DFT results

GGA-PBE run on tetragonal titanium chromium nitride TiCrN2 (No. 123) finished: net magnetic moment μ = 0.61 Bohr magnetons per atom
r²SCAN run on intermetallic PtNi3, (111)-oriented film, approx. thickness 8 Å, Ge instead of the outermost Pt finished: net magnetic moment μ = 0.54 Bohr magnetons per atom
GGA-PBEsol run on intermetallic IrCoAl2, (110)-oriented film, approx. thickness 8 Å, Pt instead of the outermost Al finished: net magnetic moment μ = 0.34 Bohr magnetons per atom
LDA run on rutile vanadium(IV) oxide(100) slab (No. 136), film thickness 4.6 Å finished: net magnetic moment μ = 0.33 Bohr magnetons per atom
LDA run on Mn2ZnS3 (Immm) (remark: not the ground state) finished: net magnetic moment μ = 1.48 Bohr magnetons per atom
GGA-PBEsol run on orthorhombic intermetallic Mn2Fe3(010) slab (No. 69), film thickness 7.8 Å finished: net magnetic moment μ = 1.81 Bohr magnetons per atom
r²SCAN run on cubic FeGe2TaO6 (No. 225) finished: net magnetic moment μ = 0.25 Bohr magnetons per atom
PBE+U run on elpasolite Rb2NaCoF6(110) slab, film thickness 6.1 Å finished: net magnetic moment μ = 0.40 Bohr magnetons per atom
GGA-PBEsol run on orthorhombic iron nickel boride FeNiB(010) slab (No. 46), film thickness 10.0 Å finished: net magnetic moment μ = 0.78 Bohr magnetons per atom
r²SCAN run on B20 manganese silicide(001) slab, film thickness 4.5 Å finished: net magnetic moment μ = 1.28 Bohr magnetons per atom
rVV10 run on TaVSn2S6TeSe (P3m1) finished: net magnetic moment μ = 0.10 Bohr magnetons per atom
GGA-PBEsol run on C1b MnPtSb finished: net magnetic moment μ = 1.34 Bohr magnetons per atom; vs lab value: saturation moment per atom = 1.38 μB (C1b, 0 K, slowly cooled from 850 C, ordered)